First-principles data

Compound, Space group, System, Functional, Remark, Result
a free-standing (-101) film of 8 cation layers cut from monoclinic (P21/c) ZrO2, -, "1×2 cell, bare", one-shot HSE06 on r2SCAN+rVV10 orbitals and geometries, this method missed its lab check; the k-mesh can miss a band edge, bulk-referenced ionization potential (average of the two surfaces) 7.41 eV
otherwise H-covered Si(001)-2×1, -, "reaction NH3(g) → NH2* + H* (dissociative adsorption) at neighbouring atoms of two dimers in one row (bare Si and bare Si), 2.36 nm² cell", RPBE//r2SCAN+rVV10, not checked against measurements, "energy of adsorption before reaction, with negative values for bound states -1.01 eV; reaction energy with the separated reactants as the zero of energy, to the product -2.08 eV"
alpha-quartz SiO2, P3221, interstitial Mg, DD-RSH-CAM, a lower state may be missing; the host's gap may be too wide; this method missed its lab check, (0/+2) defect level above the top of the valence band 7.66 eV; (0/+2) defect level below the bottom of the conduction band 3.26 eV
gaseous MnO2Cl⁻, -, "quartet, anion of: chlorodioxomanganese", ωB97X-D3(BJ), a ground state's spin is unsure, ZPVE 0.184 eV
amorphous InGaZnO4 of low density (5.53 g/cm³), -, "Zn atom (with a share of the trapped electrons; neighbours O at 1.88 and 2.10 Å; nearest metal Ga at 2.50 Å; 1.52 Å from the defect) at an O vacancy (charge 0; the missing O was bonded to 2 In, 1 Ga and 1 Zn; nearest metals Zn at 1.5 Å, Ga at 1.6 Å, In at 2.3 Å, In at 2.6 Å and Zn at 3.8 Å)", LAK on r2SCAN geometries, such values missed their lab check; a learned potential made the glass, ⁶⁷Zn NQCC (C_Q) -43.5 MHz; EFG asymmetry parameter η 0.89
bare Ru(0001), -, "surface Ru atom (bonded to 9 Ru, and to Al of the adsorbate; level with the adsorbate-free surface's top heavy atom; one of 2 alike) beside reacted AlMe2(OiPr) (split into C4H10AlO (on Ru) and CH3 (on Ru)), coverage 0.99 per nm²", r2SCAN+rVV10, other products may be lower, shortest Ru–Ru bond length 2.58 Å; longest Ru–Ru bond 2.75 Å; interatomic distance of the Ru-Al bond (substrate to adsorbate) 2.59 Å
shorted metal-insulator-metal capacitor with NiSi2(110) electrodes and a wurtzite AlN(0001) dielectric, -, "8 cation planes thick, fluorite-type NiSi2 strained to fit the film, abrupt single-domain model, planes counted from the interface that the polarization points away from", r2SCAN+rVV10, not checked against measurements; an electrode reconstructed, out-of-plane polar cation–anion displacement in cation layer 7 0.60 Å; out-of-plane polar cation–anion displacement in cation layer 8 0.62 Å
H at an interstitial site in amorphous In-Ga oxide (In:Ga = 1:5 at. ratio), -, -, DFT (r2SCAN), a learned potential made the glass; not checked against measurements, "site-to-site spread (SD) of the lowest single-hop O–O proton transfer barrier, q = +1 0.34 eV"
the gas-phase dissociative ionization e⁻ + AlMe2(NCO) → AlMe(NCO) + CH3⁺ + 2 e⁻, -, -, PBE0-D3(BJ)//ωB97X-D3(BJ), not checked against measurements, reaction threshold energy from thermochemistry at 0 K 13.42 eV
4H-SiC, P63mc, "interstitial Fe, 4H polytype, charge -1, spin 1/2, about C1 symmetry, nucleus: Fe with 4 C at 1.98 to 2.02 Å and 6 Si at 2.19 to 2.27 Å, part of the defect and with the most spin", hybrid DFT (HSE06), "transition-metal guests' couplings missed their lab check; the orbital term is left out, and may be large", isotropic ⁵⁷Fe hyperfine coupling constant A_iso -16.5 MHz; anisotropic ⁵⁷Fe hyperfine coupling constant b (A∥ = a + 2b) 13.3 MHz
"Lu-Ta co-doped m-ZrO2 (P21/c), 6.25 cat% Lu and 6.25 cat% Ta", -, "cell and ions relaxed to zero stress, single Zr28Lu2Ta2O64 SQS cell", HSE06 on r2SCAN+rVV10 geometries, not checked against measurements, "shift of the highest occupied level from its position in the polar Pca2_1 phase, using anion alignment -0.01 eV; ΔE_CBM vs polar Pca21 phase (anion alignment) -0.17 eV"
OH-terminated amorphous Ta2O5 (4.7 OH nm⁻²), -, "reaction HfCp(NMe2)3 → Hf(C5H5)(NMe2)2* + NMe2* (HfCp(NMe2)3 = (cyclopentadienyl)tris(dimethylamido)hafnium), simulation cell cross-section 1.27 nm²", rev-vdW-DF2//r2SCAN+rVV10, not checked against measurements; one patch of a glass that a learned potential made; the slab has a lower form, "reaction energy with the products still adsorbed, referenced to the separated reactants -1.74 eV"
the gas-phase reaction GeH3(tBu) → GeH4 + Me2C=CH2, -, -, transition-state theory on r2SCAN-D4//PBE0-D3(BJ), not checked against measurements, log10 of the high-pressure-limit rate constant in s⁻¹ at 200 °C -28.3; log10 of the high-pressure-limit rate constant in s⁻¹ at 300 °C -21.0; log10 of the high-pressure-limit rate constant in s⁻¹ at 400 °C -15.8
barium-doped tetragonal ZrO2 (space group P42/nmc) with Ba on 3.12% of its cation sites and compensating vacancies on 1.56% of its O sites, -, "polar-phase (111) in-plane lattice, ε_∥ = +3%, this phase in its lowest-energy epitaxial orientation, single quasirandom Zr31BaO63 supercell", r2SCAN+rVV10, "the tetragonal cell is distorted, and is tetragonal only on average", average Bader charge of Ba 1.55 e; average Bader charge of Zr 2.69 e; average Bader charge of O -1.35 e
polar orthorhombic Hf0.5Zr0.5O2(111) thin film (space group Pca2_1) with rhodium (111) top and bottom electrodes shorted together, -, "6 cation planes thick, ordered alloy, fcc Rh strained to fit the film, abrupt single-domain model, polarization counted from cubic fluorite, polarized from bottom to top, with one O vacancy just under cation plane 3 from the bottom (by its place in the cubic fluorite), on a site that is fourfold in the bulk, one per 45 Å², neutral cell", r2SCAN+rVV10, not checked against measurements, shortest vacancy–Zr distance after geometry optimization 2.25 Å; shortest vacancy–O distance after geometry optimization 2.40 Å; shortest vacancy–Hf distance after geometry optimization 2.14 Å
initially clean rutile SnO2(110) with 2.3 adsorbed HCl molecules per nm², -, 1.29 nm^2 surface supercell, r2SCAN+rVV10, from a provisional projection; sensitive to the slab's thickness, "initial-state average ICOHP of the back bonds to O left unbroken, for surface Sn that gains 1 added Cl neighbours -5.00 eV; bond-averaged ICOHP for intact back bonds from surface Sn with 1 added Cl to neighboring O, after modification -4.36 eV"
F⁻-assisted hydrolysis of the Si–O bond in SiF3-OSiH3 (SiO2 cluster model) in aqueous solution, -, "3 additional explicit water molecules, 1 M etchant, associative pathway, not the lowest path found", PBE0-D3(BJ)/SMD//B3LYP-D4, "this method missed its lab check; rough, as a constrained structure stands in for a saddle", Δ‡G at 25 °C (greatest increase from the reactants or any preceding local minimum) 57.6 kJ mol⁻¹
gaseous [BCl2(OMe)]2, -, -, PBE0-D3(BJ), -, "dipole moment 0.87 D; HOMO energy level -8.50 eV; calculated ε_LUMO − ε_HOMO 8.18 eV; E_ZPE 267.9 kJ mol⁻¹; S°_298 455 J/(mol K); strongest infrared absorption peak, harmonic wavenumber 874 1/cm"
W2C (tungsten semicarbide), "P-31m, no. 162", point defect Ag(i), optB86b-vdW on r2SCAN geometries, not checked against measurements, solution energy of Ag relative to bulk Ag 5.79 eV
am-Al2O3 with 7.2 F per nm² of surface, -, "reaction Al* + 3 F* + 2 Hhfac(g) → Al vacancy + AlF(hfac)2(g) + 2 HF(g) at a top Al atom (originally bonded to 2 O and 2 F), 1.11 nm^2 surface supercell", rev-vdW-DF2//r2SCAN+rVV10, "r2SCAN+rVV10 missed its lab check on which materials etch; one patch of a glass that a learned potential made; the surface is metastable, as it has a lower form", total reaction energy per atom removed 1.93 eV
"aqueous conversion of [Hg(OH)2(H2O)] (T-shaped, singlet) to [Hg(OH)2] (linear, singlet)", -, reaction balanced with liquid water, PBE0-D3(BJ)/SMD//B3LYP-D4 with no outer waters, not checked against measurements, standard Gibbs free energy change at 25 °C -10.5 kJ mol⁻¹
clean molybdenum (110) surface, -, "reaction MoOCl4 → MoCl4* + O* at a full inhibitor layer of butanal (bound by butanal → C4H7O* + ½ H2; 5.9 per nm²), 1.54 nm² periodic slab, gas held at 10 Pa", transition-state theory on optB88-vdW//r2SCAN+rVV10, "not checked against measurements; a product has no bond to the surface, and might desorb; an unconfirmed saddle; each molecule is taken to wait as the bound ion; its electronic state is in doubt; with estimated vibrations", "log10 k_r (reverse reaction, k_r in s⁻¹) at 400 °C -1.0"
zero-bias junction of w-ZnO(0001) with N-terminated NbN(111) on both sides, -, "single-domain slab with 8 cation planes, NbN in the NaCl structure strained to fit it, atomically abrupt interfaces", PBEsol on r2SCAN+rVV10 geometries, "not checked against measurements; an electrode reconstructed; sensitive to the k-mesh; carriers spilled into the film in r2SCAN+rVV10, so barriers and fields reflect a pinned band edge, not the interface", electric field in the film perpendicular to the interfaces (positive in the polarisation direction) 2.8 MV/cm
Si36O75H6 model of amorphous SiO2 with a 1:6 OH-to-Si ratio, -, "one NH3 molecule, bottleneck of one cell, ring = 10 Si + 10 O, d(bottleneck center–nearest atom) = 2.21 Å in the unperturbed host, guest–host d_min = 2.02 Å for H···O", transition-state theory on r2SCAN+rVV10, not checked against measurements; the glass is a bond-switching model; a lower path may be missing; uncertain by an order of magnitude or more; a real film may be far more permeable, "log₁₀ gas permeability in mol·m/(m²·s·Pa), that cell, dilute limit, 200 °C -20.2; log₁₀ gas permeability in mol·m/(m²·s·Pa), that cell, dilute limit, 400 °C -18.8"
the gas-phase dissociative electron attachment e⁻ + BF(OH) → B(OH) + F⁻, -, -, PBE0-D3(BJ)//ωB97X-D3(BJ), not checked against measurements, reaction threshold energy from thermochemistry at 0 K 2.03 eV
the transition state of the gas-phase ligand exchange CrO2Cl2 + BH3 → CrH(O)2Cl + BH2Cl, -, "singlet path, step 2 of 2", ωB97X-D3(BJ), -, distance between the B and Cl atoms that become bonded in the reaction 1.86 Å; Mayer bond order of the new B–Cl bond made by the reaction 0.90
the reaction N2H4* → NH2NH* + H* on Ir(111) precovered with 7.8 F per nm², -, 1.03 nm² cell, harmonic transition-state theory on RPBE//rev-vdW-DF2, "the barrier may be too high, as the path starts above the reactants' lowest state", "log10(k_1/s⁻¹), forward step, T = 200 °C -2.9; log10(k_1/s⁻¹), forward step, T = 300 °C 0.0; log10(k_1/s⁻¹), forward step, T = 400 °C 2.0; base-10 logarithm of the per-site reverse rate constant in s⁻¹ at 300 °C and unit coverages 3.8"
gas-phase dissociative electron attachment e⁻ + Au(PMe3) → Au⁻ + PMe3, -, -, PBE0-D3(BJ)//ωB97X-D3(BJ), not checked against measurements, reaction threshold energy from thermochemistry at 0 K -0.61 eV
single gas-phase pair of neutral Ar and Lu atoms, -, "CM-frame energies, classical scattering off the repulsive wall of the lowest electronic state found", scalar-relativistic ωB97M-V, not checked against measurements, σ_MT(E = 100 eV) 4.35 Å²; σ_MT(E = 300 eV) 2.59 Å²; σ_MT(E = 1000 eV) 1.36 Å²; σ_MT(E = 3000 eV) 0.706 Å²
TiO2 in the rutile structure with Al on 2 of the Ti sites and 1 O site left vacant in 16 formula units, -, "epitaxial (100) film at a biaxial strain of 0%, most stable of the arrangements tested, Cm phase", DFT (PBEsol), not checked against measurements; functionals give different space groups, "lowest zone-center optical phonon frequency of the 47-atom cell without LO-TO splitting 66 1/cm; Gamma-point frequency of the top optical branch (47-atom cell, nonanalytic term omitted) 883 1/cm"
cubic diamond (carbon), -, "point defect Mg(i), uncharged", DFT (r2SCAN), -, distance between Mg and its nearest C neighbour 1.72 Å; k_stretch(Mg–C) for the nearest C 32.0 eV/Å²; interatomic distance r_Mg–C (2nd nearest C) 1.75 Å; bond-stretching force constant between magnesium and its 2nd closest carbon atom 29.8 eV/Å²; distance between Mg and its 3rd closest C neighbor 1.81 Å; Mg–C bond-stretching force constant k (3rd closest C atom) 24.0 eV/Å²
amorphous Si3N4 with 4.3 NH2 and 4.3 NH per nm², -, "inhibitor layer of hexanethiol (bound by HexSH → C6H13S* + H*, opening a bond of the surface), 1.16 nm² cell", r2SCAN+rVV10, this method missed its lab check on layers' densities and losses; one patch of a glass that a learned potential made; sensitive to the site; the slab has a lower form; this layer may not form, "ΔE per molecule added, θ = 0 → 0.9 nm⁻² -1.61 eV; ΔE per molecule added, θ = 0.9 → 1.7 nm⁻² -1.16 eV; ΔE per molecule added, θ = 1.7 → 2.6 nm⁻² -0.67 eV; ΔE per molecule added, θ = 2.6 → 3.4 nm⁻² -0.02 eV"